Computed values

* Cu(111) (clean surface), reaction Ru(tmm)(CO)3 → Ru(tmm)(CO)2* + CO* (Ru(tmm)(CO)3 = tricarbonyl(trimethylenemethane)ruthenium) at a full inhibitor layer of isopropanol (bound by iPrOH → C3H7O* + ½ H2; 3.4 per nm²), less one molecule per cell,, 1.48 nm² supercell: r2SCAN+rVV10 (remark: the inhibitors move aside, over an unknown barrier) transition-state Ru–C distance (reacting atoms) 2.69 angstrom, transition-state C–Cu distance (reacting atoms) 1.91 angstrom
* Ru(0001) with O adatoms occupying 25% of the hcp hollow sites in a (2×2) array, reaction Ru(tmm)(CO)3 → Ru(tmm)(CO)2* + CO* (Ru(tmm)(CO)3 = tricarbonyl(trimethylenemethane)ruthenium) at a full inhibitor layer of (dimethylamino)trimethylsilane (bound by SiMe3(NMe2) → SiC3H9* + C2H6N*; 1.1 per nm²), less one molecule per cell,, 1.76 nm² supercell: r2SCAN+rVV10 shorter forming-or-breaking Ru-C distance at the TS 2.14 angstrom, max of the two reacting Ru-C distances at the TS 2.15 angstrom, r‡(Ru–Ru) of the reacting pair 2.68 angstrom
* clean TiN(100), reaction RuCpEt(CO)2 → Ru(C5H5)(CO)2* + Et* (RuCpEt(CO)2 = dicarbonyl(cyclopentadienyl)(ethyl)ruthenium) at a full inhibitor layer of bis(dimethylamino)dimethylsilane (bound by SiMe2(NMe2)2 → SiC4H12N* + C2H6N*; 1.1 per nm²), less one molecule per cell,, 1.78 nm² supercell: r2SCAN+rVV10 (remark: its electronic state is in doubt) transition-state Ru–C distance (reacting atoms) 2.70 angstrom, transition-state C–Ti distance (reacting atoms) 2.41 angstrom